Computed values

Calculations on monoclinic Mo8O23 in P2/c, no. 13 with r²SCAN+U yield a bulk modulus B of 96 GPa. With r2SCAN, we obtain for MgAl5 in Amm2, no. 38 a 3p-projected local density of states at the Fermi level per eV per aluminum atom of 0.28.